compound & symmetry & system & method & remark & result \\
\hline
ErAgIn & P6̄2m & - & MACE-MPA-0 (machine-learned potential) & - & minimum optical phonon frequency ω_min at the Γ point (imaginary modes negative) 47.59 cm⁻¹ \\
Fe₁₀CoPd & C2/m & +2% uniaxial strain along [010], other dimensions held & EAM (force field) & - & strain energy per atom 3.266 meV atom⁻¹; σ (uniaxial, tension positive) 4.363 GPa \\
C6H4ClNO & P21 & at 1 GPa & r2SCAN+D4 & doubtful & harmonic mean of the directional hole effective masses 5.607 m_0 \\
ordered Hf₀.₂₅Ti₀.₇₅Si & Pmmm & - & DFT (r2SCAN) & - & theoretical band gap 0.00 eV \\